Within HSE06-D3(BJ)//r2SCAN+rVV10, the etch step (*Si)3Si• + CF4(g) → (*Si)3SiF + CF3(g) (the dangling bond taking F from CF4) on hydrogen-terminated silicon (111) with one Si-H bond per top-layer atom (cell area 1.15 nm²) (remark: this method missed its lab check on barriers; semilocal DFT tends to lower or remove radicals' barriers) is found to have an activation energy Ea with respect to the adsorbed reactant state of 1.55 eV, a relative TS energy (separated reactants = 0) of 1.43 eV, an activation energy of the reverse reaction starting from the adsorbed products of 1.72 eV and an overall reaction barrier, taken as the greatest climb from any state to a later one on the energy profile including desorption of 1.55 eV. Within rev-vdW-DF2//r2SCAN+rVV10, the etch step (*O)Si(OH)3 + H2O(g) → *OH + Si(OH)4(g) (H2O breaking the last Si-O back bond, with a neighbouring group of the surface as the proton's relay; once the site has reacted with 1 H2O) on α-quartz SiO2(0001) with 9.7 geminal silanols per nm² (1.44 nm² cell) (remark: r2SCAN+rVV10 missed its lab check on barriers; a higher saddle may lie on the way) is found to have an activation energy Ea with respect to the adsorbed reactant state of 1.67 eV, a relative TS energy (separated reactants = 0) of 1.03 eV and an activation energy of the reverse reaction starting from the adsorbed products of 1.28 eV.